Task: estimate the DFT (r2SCAN) result for ordered Al2Sn0.5Si0.5S (space group I-4, #82).
Answer: calculated band-gap energy 1.04 eV

Q: What does DFT (r2SCAN) give for CuZrBa (space group P4/nmm, #129)?
A: The mass density is 5.846 g cm⁻³, the average nearest-neighbor distance is 2.894 angstrom, the lattice parameter a is 4.747 angstrom and the average nearest-neighbor distance at the 4-coordinate Cu site is 2.688 angstrom.